Computed values

formula  symmetry  method  volume [Å³ per atom]
SrCa₃Ag₄  Pmm2, no. 25  DFT (r2SCAN)  28.0